First-principles data

Q: What does r2SCAN meta-GGA give for Ag3 Cu1 Dy1 Mg5 (R3m)?
A: The density is 5.77 g/cm³, the energy above competing phases is 47 meV/atom and the states at Fermi level is 0.47 per eV per atom.

Q: What does r²SCAN+rVV10 give for K1 Nb1 Se2 (P-6m2)?
A: The density is 5.34 g/cm³, the energy above competing phases is 12 meV/atom and the cohesive energy is 4.47 eV/atom.

In the lab, K2Si4O9 (phase not stated) shows a density of 2.335 g/cm³.
Task: estimate the r2SCAN meta-GGA result for potassium tetrasilicate (P63/m).
Answer: density 3.08 g/cm³, energy above competing phases -6 meV/atom and cohesive energy 5.90 eV/atom

In experiments on HCl (solid), the density is 1.503 g/cm³ (78 K).
Task: estimate the r²SCAN+rVV10 result for hydrogen chloride (P63/mcm).
Answer: density 1.59 g/cm³, energy above competing phases 22 meV/atom and cohesive energy 2.43 eV/atom

Task: estimate the r2SCAN meta-GGA result for xenon(II) chloride (Ibam).
Answer: density 2.62 g/cm³, energy above competing phases 12 meV/atom and cohesive energy 0.94 eV/atom

Q: What does r²SCAN+rVV10 give for Rb2SnI6 (Fm-3m)?
A: The density is 4.58 g/cm³, the energy above competing phases is 11 meV/atom and the cohesive energy is 2.54 eV/atom.

Task: estimate the r2SCAN meta-GGA result for Ir1 Pt1 W1 (Pnma).
Answer: density 21.23 g/cm³, energy above competing phases 67 meV/atom, cohesive energy 7.20 eV/atom and states at Fermi level 0.61 per eV per atom

Q: What does r2SCAN meta-GGA give for H6 Na1 Ru1 Sc1 (F-43m)?
A: The density is 3.81 g/cm³, the energy above competing phases is -70 meV/atom and the cohesive energy is 3.32 eV/atom.